Simulation summary

PBEsol run on Si: the Si(001) surface with 1 F added and 3 Si removed, structure abbe1c finished: relative energy (starting structure = 0) = -0.07 eV